Simulation summary

Compound & Symmetry & Method & Result \\
\hline
Ca3Cd8Pt4 & Fm-3m & r²SCAN & interband ε2 (0.5 eV) 131; interband ε2 (0.75 eV) 46; interband ε2 (1 eV) 29; interband ε2 (1.25 eV) 20; interband ε2 (1.5 eV) 14; interband ε2 (2 eV) 11 \\
Mn3Ni12Sn & P4/mmm & r²SCAN & states at Fermi level with spin-orbit coupling 0.54 per eV per atom \\